* MgZnZr2Bi2 (Imma): r²SCAN+SOC mean density of states in a window of roughly ±0.4 eV centred on EF 0.460 states/eV per atom, E_mix (ref. MgZrBi and ZnZrBi, both P4/nmm) 11.86 meV/atom
* Ga6Sb3Se2S (C2/m, no. 12): HISS mean density of states in a window of roughly ±0.4 eV centred on EF 0.286 states/eV per atom
* PbMgSnHgTe4 (P2/m): r²SCAN+SOC mean density of states in a window of roughly ±0.4 eV centred on EF 0.304 states/eV per atom
* Y3Au2Zn (P4/mmm): PBEsol mean density of states in a window of roughly ±0.4 eV centred on EF 0.731 states/eV per atom
* intermetallic SrPdPt3Ag (R3m, no. 160): r²SCAN+SOC mean density of states in a window of roughly ±0.4 eV centred on EF 0.544 states/eV per atom, E_mix (ref. SrPd4Ag and SrPt4Ag, both F-43m) -3.673 meV/atom
* lutetium cobalt silicide LuCoSi (P4/nmm, no. 129): r2SCAN mean density of states in a window of roughly ±0.4 eV centred on EF 0.619 states/eV per atom, highest phonon frequency at q = 0 for the cell used in the calculation 374.3 1/cm
* InGa5N4As2 (P1, no. 1): vdW-DF2 mean density of states in a window of roughly ±0.4 eV centred on EF 0.046 states/eV per atom
* Hf3P4 (I-43d): PBEsol mean density of states in a window of roughly ±0.4 eV centred on EF 0.200 states/eV per atom, modulus of rigidity (Hill average) 87.31 GPa, Hill-averaged Young's modulus 218.8 GPa, elastic stiffness constant C11 270.8 GPa, elastic stiffness constant C12 86.14 GPa, elastic stiffness constant C44 84.12 GPa
* SnSTe (F-43m, no. 216): SCAN mean density of states in a window of roughly ±0.4 eV centred on EF 0.287 states/eV per atom
* Sn3Pb3C4Ge2 (Cm): rev-vdW-DF2 mean density of states in a window of roughly ±0.4 eV centred on EF 0.151 states/eV per atom
* molybdenum tin platinum sulfide Mo2Sn2PtS10 (P-3m1, no. 164): rVV10 mean density of states in a window of roughly ±0.4 eV centred on EF 0.339 states/eV per atom, spin polarisation of the electronic states near the Fermi level -0.83 %, modulus of rigidity (Hill average) 27.26 GPa, Hill-averaged Young's modulus 68.13 GPa, elastic stiffness constant C11 144.0 GPa, elastic stiffness constant C12 37.59 GPa
* TiAl (Pnma): AM05 mean density of states in a window of roughly ±0.4 eV centred on EF 0.716 states/eV per atom
* intermetallic YAgSn (P-6m2, no. 187): PBEsol mean density of states in a window of roughly ±0.4 eV centred on EF 0.391 states/eV per atom, modulus of rigidity (Hill average) 46.89 GPa, Hill-averaged Young's modulus 117.7 GPa, elastic stiffness constant C11 158.5 GPa, elastic stiffness constant C12 70.46 GPa, elastic stiffness constant C13 46.62 GPa
* nickel platinum arsenide NiPt3As8 (R-3, no. 148): PBEsol mean density of states in a window of roughly ±0.4 eV centred on EF 0.151 states/eV per atom, highest phonon frequency at q = 0 for the cell used in the calculation 290.2 1/cm, E_mix (ref. PtAs2 and NiAs2, both Pa-3) 12.23 meV/atom
* zirconium titanium tin sulfide ZrTi2SnS8 (P2/m, no. 10), (001) biaxial strain, ε∥ = +1.5%, ε⊥ = 0: GFN1-xTB (tight binding) (remark: doubtful: it relaxed to a cell whose proportions differ from the given one's by over 8%) mean density of states in a window of roughly ±0.4 eV centred on EF 0.952 states/eV per atom, strain-induced change in total energy 3.502 meV/atom, average of the two in-plane principal stresses (tension taken as positive) 1.986 GPa
* LiLuAg (P-62m): PBEsol mean density of states in a window of roughly ±0.4 eV centred on EF 0.754 states/eV per atom, modulus of rigidity (Hill average) 14.80 GPa, Hill-averaged Young's modulus 40.83 GPa, elastic stiffness constant C11 73.07 GPa, elastic stiffness constant C12 40.83 GPa, elastic stiffness constant C13 52.87 GPa
* intermetallic Ca2Sn3Al (P1, no. 1): PBEsol mean density of states in a window of roughly ±0.4 eV centred on EF 0.479 states/eV per atom
* intermetallic CrRh2Sn (I4/mmm, no. 139): revTPSS mean density of states in a window of roughly ±0.4 eV centred on EF 0.533 states/eV per atom, maximum local spin moment 2.873 μB
* lanthanum rhodium palladium boride LaRh2PdB (P4/mmm, no. 123): r2SCAN mean density of states in a window of roughly ±0.4 eV centred on EF 0.219 states/eV per atom, highest phonon frequency at q = 0 for the cell used in the calculation 575.8 1/cm
* Mg3Al3Sb3SO2 (Cm, no. 8): r2SCAN (remark: doubtful: the cell's symmetry or starting geometry may have kept it from a lower structure) mean density of states in a window of roughly ±0.4 eV centred on EF 0.075 states/eV per atom
* intermetallic MgZr2 (C2/m, no. 12): LDA mean density of states in a window of roughly ±0.4 eV centred on EF 0.934 states/eV per atom
* intermetallic YZrCo3Al (R3m, no. 160): vdW-DF-cx mean density of states in a window of roughly ±0.4 eV centred on EF 1.015 states/eV per atom, E_mix (ref. Zr2Co3Al and Y2Co3Al, both R-3m) 28.10 meV/atom
* AgAuAl2 (P4mm): MS2 mean density of states in a window of roughly ±0.4 eV centred on EF 0.266 states/eV per atom
* chromium tungsten antimonide CrW3Sb8 (P422, no. 89): PBEsol (remark: not the ground state) mean density of states in a window of roughly ±0.4 eV centred on EF 0.659 states/eV per atom, spin polarisation of the electronic states near the Fermi level 3.34 %, modulus of rigidity (Hill average) 53.61 GPa, Hill-averaged Young's modulus 139.9 GPa, highest phonon frequency at q = 0 for the cell used in the calculation 189.7 1/cm, maximum local spin moment 2.340 μB
* Co6Zn3Si2Ge (Cmmm), +2% biaxial strain in the (001) plane: HSE06 mean density of states in a window of roughly ±0.4 eV centred on EF 0.343 states/eV per atom, strain-induced change in total energy 9.131 meV/atom, average of the two in-plane principal stresses (tension taken as positive) 6.519 GPa
* intermetallic LaAgMgIn4 (P4/mmm, no. 123): HSE06 mean density of states in a window of roughly ±0.4 eV centred on EF 0.359 states/eV per atom, modulus of rigidity (Hill average) 30.46 GPa, Hill-averaged Young's modulus 76.70 GPa, elastic stiffness constant C11 91.09 GPa, elastic stiffness constant C12 21.63 GPa, elastic stiffness constant C13 36.36 GPa
* Ca6Mg2CuAg3 (I4mm): AM05 mean density of states in a window of roughly ±0.4 eV centred on EF 0.728 states/eV per atom
* La2W4SiGe3C2 (I4mm, no. 107), under uniaxial strain of -1.6% in the [110] direction: HSE06 mean density of states in a window of roughly ±0.4 eV centred on EF 0.297 states/eV per atom, strain-induced change in total energy 5.464 meV/atom, stress along the uniaxial loading direction (positive for tension) -6.734 GPa
* barium titanium oxide Ba3Ti2O6 (I4/mmm, no. 139): r2SCAN mean density of states in a window of roughly ±0.4 eV centred on EF 0.417 states/eV per atom, modulus of rigidity (Hill average) 59.11 GPa, Hill-averaged Young's modulus 149.7 GPa, elastic stiffness constant C11 218.5 GPa, elastic stiffness constant C12 88.14 GPa, elastic stiffness constant C13 59.13 GPa
* B3P2Bi (P3m1, no. 156): MGGAC mean density of states in a window of roughly ±0.4 eV centred on EF 0.070 states/eV per atom
* yttrium titanium germanide YTiGe (P4/nmm, no. 129): HSE06 mean density of states in a window of roughly ±0.4 eV centred on EF 0.689 states/eV per atom
* Cr3WSb8 (P422), -1.2% biaxial strain in the (110) plane: optPBE-vdW mean density of states in a window of roughly ±0.4 eV centred on EF 0.651 states/eV per atom, spin polarisation of the electronic states near the Fermi level 30.25 %, maximum local spin moment 2.942 μB, strain-induced change in total energy 3.494 meV/atom, average of the two in-plane principal stresses (tension taken as positive) -2.166 GPa